Calculated properties

When gaseous AlHPh (name: hydrido(phenyl)aluminium) is calculated with PBE0-D3(BJ)//ωB97X-D3(BJ) (remark: not checked against measurements), the IP_vert is 7.34 eV, the adiabatic ionization energy (AIE) is 6.52 eV, the electron affinity (vertical) is 0.69 eV, the adiabatic electron affinity (EA_a) is 1.10 eV and the anion vertical detachment energy is 1.41 eV.
We ran r2SCAN-D4//ωB97X-D3(BJ) on gaseous AlMe2(SH) (name: dimethyl(sulfanyl)aluminium) (remark: not checked against measurements) and found that its IP_vert is 9.42 eV, its adiabatic ionization energy (AIE) is 9.04 eV, its adiabatic electron affinity (EA_a) is 0.31 eV and its anion vertical detachment energy is 1.15 eV.
We ran PBE0-D3(BJ)//ωB97X-D3(BJ) on gaseous SnI3 (name: tin triiodide) (remark: not checked against measurements) and found that its IP_vert is 8.20 eV, its adiabatic ionization energy (AIE) is 7.71 eV and its adiabatic electron affinity (EA_a) is 3.80 eV.
When gaseous RhF5 (name: rhodium pentafluoride) is calculated with ωB97M-V//ωB97X-D3(BJ) (remark: not checked against measurements; unsure, as CCSD(T) disagrees), the IP_vert is 13.20 eV.
We ran PBE0-D3(BJ)//ωB97X-D3(BJ) on gaseous GeCl2(thf) (name: dichloro(tetrahydrofuran)germanium) (remark: not checked against measurements) and found that its IP_vert is 9.03 eV, its adiabatic ionization energy (AIE) is 8.32 eV, its EA_ad (anion is a loosely bound fragment complex) is 1.05 eV and its VDE of the anion (dissociated into weakly bound fragments) is 1.93 eV.
When gaseous MnI(CO)3 (name: tricarbonyliodomanganese) is calculated with r2SCAN-D4//ωB97X-D3(BJ) (remark: not checked against measurements; the double hybrid and the other functionals disagree; a ground state's spin is unsure), the IP_vert is 9.01 eV.
When gaseous TiF4(NMe3) (name: tetrafluoro(trimethylamine)titanium) is calculated with B2GP-PLYP-D3(BJ)//ωB97X-D3(BJ) (remark: not checked against measurements), the IP_vert is 10.63 eV, the ionization energy (adiabatic, cation in loosely held pieces) is 8.57 eV, the electron affinity (vertical) is 0.20 eV, the adiabatic electron affinity (EA_a) is 1.11 eV and the anion vertical detachment energy is 1.89 eV.
We ran B2GP-PLYP-D3(BJ)//ωB97X-D3(BJ) on gaseous GeCl4(NMe3) (name: tetrachloro(trimethylamine)germanium) (remark: not checked against measurements) and found that its IP_vert is 10.40 eV, its ionization energy (adiabatic, cation in loosely held pieces) is 7.69 eV, its electron affinity (vertical) is 0.70 eV, its EA_ad (anion is a loosely bound fragment complex) is 1.90 eV and its VDE of the anion (dissociated into weakly bound fragments) is 3.12 eV.